crystal & space group & system & method & result \\
\hline
Al3NiPtRh & P4mm, No. 99 & +1.2% uniaxial strain along [110] & BLYP & N(E) within ~0.2 eV of EF 0.402 states/eV per atom \\
Ni2Pt5 & I4/mmm, No. 139 & +0.5% uniaxial strain along [110] & MACE-MPA-0 (machine-learned potential) & strain energy Es 0.158 meV per atom; uniaxial tensile stress (negative in compression) 0.701 GPa \\
Bi2CaO6Ti & R3, No. 146 & - & SevenNet-l3i5 (machine-learned potential) & cell volume per atom 14.6 A^3/atom \\
I6K2Te & R-3, No. 148 & - & rVV10 & formation energy -1.09 eV per atom \\
Cs2I6InLu & P4/mmm, No. 123 & P4/mmm order with 33% unlike pairs & SevenNet-l3i5+D3(BJ) (machine-learned potential) & cell volume per atom 47.4 A^3/atom \\
As2C2F12N2Te4 & P21/c, No. 14 & at 3 GPa & rVV10 & cell volume per atom 16.4 A^3/atom \\
AlCu5Zn2 & I4/mmm, No. 139 & - & DFT (PBEsol) & lowest optical phonon frequency at Γ (imaginary shown as negative) 130.7 cm^-1 \\
Cr4GaSe4Te4 & F-43m, No. 216 & on the lattice of Mo4GaTe4Se4 & DFT (r2SCAN) & net magnetization 0.69 μ_B/atom \\